formula & system & functional & remark & initial-state contribution to the O 1s binding energy shift from the average over O atoms in the defect-free film [eV] & initial-state O 1s core-level binding energy shift relative to the same atom in the defect-free structure [eV] \\
\hline
amorphous InGaZnO4 & O atom (bonded to 1 In and 2 Zn; 1.62 Å from the defect) at an O vacancy holding two H (charge +2; as one H on metal and a hydroxyl; the missing O was bonded to 1 In, 1 Ga and 1 Zn; nearest metals Ga at 1.8 Å, In at 2.4 Å, Zn at 2.5 Å, Zn at 3.0 Å and Ga at 3.6 Å) & r2SCAN meta-GGA & not checked against measurements; a learned potential made the glass; without the cell's charged background, about 0.2 eV higher per unit of positive charge; with the core hole its sign may differ & 0.40 & 0.71 \\